Computed values

Q: What does B3LYP-D4/C-PCM with no outer waters give for aqueous [Cu(C10H8N2)(H2O)4]²⁺ (octahedral, doublet, ligand bound by 2 ring N; ligand, in any protonation state: 2,2′-bipyridine)?
A: The distance from the Cu center to the ligand's coordinated ring nitrogen is 2.006 Å, the length of the shortest Cu–OH₂ bond is 2.055 Å and the longest Cu–water bond distance is 2.383 Å.

Task: estimate the r2SCAN+rVV10 result for the etch step (*NH)Si(CH3)3 + HF(g) + H2O(g) → *NH2 + H2O(g) + SiF(CH3)3(g) (HF breaking the last Si-N back bond, with H2O as the proton's relay) on OH-terminated SiO2(101) (α-cristobalite, single silanols, 4.9 OH nm⁻²) (1.63 nm² supercell) (remark: a proton is already shared or passed in the adsorbed state).
Answer: ΔE_ZPE (coadsorption of both molecules, before reaction) 0.20 eV

Task: estimate the r2SCAN on r2SCAN+rVV10 geometries result for an unsupported 6-cation-layer Hf0.5Zr0.5O2 (001) slab cleaved from the monoclinic P21/c phase (Hf and Zr alternating by plane, 2×1 in-plane cell, bare surfaces, substitutional Gd on Hf (2) and O vacancies (1) per 53 Å² cell, dopants in the middle of the film) (remark: not checked against measurements).
Answer: E_sol vs. Gd2O3 (bixbyite, consumed) and HfO2 (monoclinic, released) 0.513 eV per Gd

Q: What does LAK on r2SCAN geometries give for an In atom (bonded to 6 O; to 5 O without the defect; 3.76 Å from the defect) at an O vacancy holding one H (charge -1; as H on metal; the missing O was bonded to 3 In; nearest metals In at 2.1 Å, In at 2.2 Å, In at 2.3 Å, Zn at 3.1 Å and Zn at 3.2 Å) in amorphous In-Zn oxide (In:Zn = 1:1) (remark: such values missed their lab check, which had only other elements; a learned potential made the glass; it may ionize in a larger cell; metals trap two of the electrons, and in HSE06 such forms are almost never as stable as charge +1)?
A: The C_Q (e²qQ/h) of ¹¹⁵In is -344 MHz.

Q: What does r2SCAN give for one oxygen atom introduced into the amorphous W2N structure (strongest binding site in one cell, W neighbor distances 2.03/2.03/2.10/2.35 Å) (remark: a most stable site has a host atom moved to another place, and a lower one may have been missed; a learned potential made the glass)?
A: The O vib. freq. (lowest of 3, fixed host) is 430 cm⁻¹, the intermediate of the three vibrational eigenfrequencies of the O atom in a static host is 511 cm⁻¹ and the oxygen vibrational wavenumber in the fixed host (highest of three modes) is 542 cm⁻¹.

Task: estimate the PBEsol result for the polar o-phase of ZrO2 (Pca2₁) ((101)-oriented film under +3% epitaxial (biaxial) strain, coherent switching by the shift-across (SA) path through Pbcm) (remark: the same calculation in r2SCAN+rVV10 missed its lab check; real films switch at far lower fields).
Answer: ideal coercive field from the steepest point of the switching energy profile, forward 16.8 MV/cm and ideal coercive field from the steepest point of the switching energy profile, backward 16.8 MV/cm

Task: estimate the HISS result for an interstitial nitrogen atom complexed with a substitutional carbon dopant in Si (N↑ − N↓ equivalent to 0 μB at q = +1 and 1 μB at q = 0) (remark: other motions may carry the capture; the carrier changes its orbital on the way; such barriers missed their lab check, and real ones can be far lower).
Answer: Marcus barrier for electron capture in charge state +1 0.32 eV

Task: estimate the transition-state theory with Eckart tunneling on ωB97M-V//ωB97X-D3(BJ) result for the gas-phase ligand exchange Rh(hfac)(CO)2 + SiH2Cl2 → RhH(CO)2 + SiHCl2OC(CF3)(CHC(CF3)(O)) (hfac: hexafluoroacetylacetonate) (remark: not checked against measurements).
Answer: log10 of the per-collision reaction probability at 100 °C in the high-pressure limit -17.6, log10 of the per-collision reaction probability at 200 °C in the high-pressure limit -15.3, log10 of the per-collision reaction probability at 300 °C in the high-pressure limit -13.7 and log10 of the per-collision reaction probability at 400 °C in the high-pressure limit -12.6

Task: estimate the HSE06 on r2SCAN geometries result for a Zn atom (neighbours O at 1.94, 1.95 and 2.00 Å; nearest metal Zn at 2.51 Å; 2.19 Å from the defect) at an O vacancy holding one H (charge 0; as H on metal; the missing O was bonded to 5 Zn; nearest metals Zn at 2.0 Å, Zn at 2.2 Å, Zn at 2.2 Å, Zn at 2.4 Å and Zn at 2.5 Å) in amorphous Ga-Zn oxide (Ga:Zn = 1:5) (remark: a learned potential made the glass; it may ionize in a larger cell; this form is never the stable one in HSE06).
Answer: s-projected atomic spin population (PAW sphere) 0.055 electrons, p component of the local spin magnetization in the PAW sphere 0.045 electrons and d-orbital spin population in the atom's PAW sphere 0.018 electrons

Task: estimate the r2SCAN+rVV10//rev-vdW-DF2 result for the elementary step IrF5* + * → IrF4* + F* on Ir(100) (remark: the same calculation in rev-vdW-DF2 missed its lab check).
Answer: E_TS − E_IS, with the adsorbed reactant as initial state 0.59 eV

Q: What does r2SCAN give for a Ga atom (bonded to 4 O; 3.39 Å from the defect) at interstitial H (charge -1; as H on metal; nearest metals Zn at 1.6 Å, Zn at 1.8 Å, In at 2.6 Å, Ga at 3.1 Å and Ga at 3.4 Å) in amorphous In-Ga-Zn oxide (In:Ga:Zn = 2:3:1) (remark: such values missed their lab check; a learned potential made the glass; usually not the lowest form at this charge; includes a lasting rearrangement of the glass)?
A: The gallium-71 quadrupolar coupling C_Q is 15.4 MHz and the asymmetry η_Q of the quadrupole coupling tensor is 0.28.

Task: estimate the r2SCAN+rVV10 result for a shorted capacitor of tetragonal (P4mm) BaTiO3 (001) between VN(001) electrodes (16 cation planes thick, ending in TiO2 below and BaO above, rock-salt VN strained to fit the film, abrupt single-domain model, polarized away from the top interface) (remark: the same calculation in HSE06 missed its lab check; carriers spilled into the film in r2SCAN+rVV10, so barriers and fields reflect a pinned band edge, not the interface).
Answer: n-type Schottky barrier with polarisation pointing away from the interface -0.41 eV, n-type Schottky barrier with polarisation pointing towards the interface -0.08 eV, φ_Bp at the interface where P points from the electrode into the film 2.64 eV and Schottky barrier for holes Φ_Bp (P toward the contact) 2.31 eV